First-principles data

compound, symmetry, system, functional, ionization energy [eV]
Zn2TaN3, Cmc21, (100) surface, r²SCAN, 5.75